At the MACE-MPA-0 (machine-learned potential) level, a (100)-oriented surface of uranium copper antimonide (UCuSb2) [P4/nmm] (12.9 Å film) shows a surface energy per unit area of 0.87 J/m2.
According to rMS-RPBEl, the (0001) intermetallic IrAl3 surface [P6_3/mmc] (15.5 Å film) has a surface energy per unit area of 1.59 J/m2.
At the PET-OMAD-S (machine-learned potential) level, the (100) surface of SrPtAl2Si [I4mm] (10.5 Å film) shows a surface energy per unit area of 1.14 J/m2.
According to HSE06, the (100) surface of Pd8Au [I4/mmm] (12.4 Å film) (remark: doubtful: it includes the strain energy of another functional's geometry) has a surface energy per unit area of 1.55 J/m2.
According to WC, the (110) intermetallic RhCoAl2 surface [Fm-3m] (16.4 Å film) (remark: doubtful: it includes the strain energy of another functional's geometry) has a surface energy per unit area of 2.11 J/m2.
At the SCAN level, the (100) surface of Li4CuNCl2 [Immm] (9.0 Å film) (remark: doubtful: it includes the strain energy of another functional's geometry) shows a surface energy per unit area of 0.97 J/m2.
According to HSE06, a (10-10)-oriented surface of manganese selenide (MnSe) [P6_3mc] (14.3 Å film) (remark: not the ground state) has a surface energy per unit area of 0.41 J/m2.
According to MACE-MPA-0 (machine-learned potential), the (001) surface of RuRhTe4 [P21/c] (12.8 Å film) has a surface energy per unit area of 0.68 J/m2.
At the LDA level, the (10-10) surface of In2AlAs3 [P-3m1] (6.8 Å film) (remark: doubtful: it includes the strain energy of another functional's geometry) shows a surface energy per unit area of 0.68 J/m2.
At the LDA level, the (11-20) intermetallic Mo3Ru2Ni surface [P-6m2] (6.8 Å film) (remark: doubtful: it includes the strain energy of another functional's geometry) shows a surface energy per unit area of 3.17 J/m2.
At the TM level, a (010)-oriented surface of titanium telluride (Ti2Te3) [C2/m] (7.5 Å film) (remark: doubtful: it includes the strain energy of another functional's geometry) shows a surface energy per unit area of 0.91 J/m2.
According to WC, the (110) intermetallic Y2IrNi surface [Fm-3m] (11.9 Å film) (remark: doubtful: it includes the strain energy of another functional's geometry) has a surface energy per unit area of 1.33 J/m2.
At the PET-OMat-S (machine-learned potential) level, the (101) intermetallic Pu2Pd2In surface [P4/mbm] (6.9 Å film) (remark: not the ground state) shows a surface energy per unit area of 1.04 J/m2.
According to PET-MAD-S 1.6 (machine-learned potential), the (11-20) surface of Al2BP2As [P3m1] (7.4 Å film) has a surface energy per unit area of 0.91 J/m2.
At the mBEEF level, the (100) surface of MgCd4S5 [I-4m2] (6.2 Å film) (remark: doubtful: it includes the strain energy of another functional's geometry) shows a surface energy per unit area of 0.47 J/m2.
According to r2SCAN+SOC, the (010) intermetallic YPt2In surface [P2_1/m] (8.7 Å film) (remark: doubtful: it includes the strain energy of another functional's geometry) has a surface energy per unit area of 1.42 J/m2.